First-principles data

When the (010) surface of FeB-type TiSi (Pnma) (3.6 Å film) is calculated with PBEsol, the surface energy is 2.22 J/m².